DFT results

r²SCAN-D4//ωB97X-D3(BJ) run on product complex of the gas-phase ligand exchange RhCp(CO)2 + AlH3 → RhH(CO)2 + AlH2Cp, total electron spin 0 (remark: not checked against measurements) finished: enthalpy relative to the separated reactants at 298 K = -105.0 kJ mol⁻¹
DFT (PBEsol) run on 5-atom Au cluster on bare Ti-terminated TiN(111), unreacted with the surface (remark: the same calculation in r2SCAN+rVV10 missed its lab check; includes a change of the slab's own moment; the slab's magnetism may be an artefact) finished: energy of the heaped or upright form less the flat-lying form = 1.23 eV